Calculated properties

Ca2VN3 (space group C2/c) (carriers: holes) was studied in HSE06 without spin-orbit coupling, at 300 K, where its density-of-states mass of the holes in HSE06 without spin-orbit coupling equals 2.39 mₑ.
Within HSE06 without spin-orbit coupling, at 300 K, rhombohedral AuSiP (space group No. 160) (carriers: holes) is found to have a density-of-states mass of the holes in HSE06 without spin-orbit coupling of 3.37 mₑ.